Simulation summary

| formula | symmetry | method | result |
|---|---|---|---|
| LaPtAuGa2 | P4/nmm | DFT (r2SCAN) | width of hyperbolic range 0.02 eV; mean interband ε2 from 800 to 2500 nm 44 |
| CaYAg2 | P4/mmm | DFT (r2SCAN) | interband ε2 (3 eV) 4.6; interband ε2 (5 eV) 4.1 |
| scandium arsenide Sc5As2 | C2/c, monoclinic | DFT (r2SCAN) | states at the Fermi level per eV per atom of its element (Sc 3d) 0.97; states at the Fermi level per eV per atom of its element (As 4s) 0.008; states at the Fermi level per eV per atom of its element (As 4p) 0.068 |
| In2Li2SiS6 | Cc, monoclinic | r2SCAN+SOC | valence spin splitting 0.00 meV; conduction spin splitting 0.00 meV |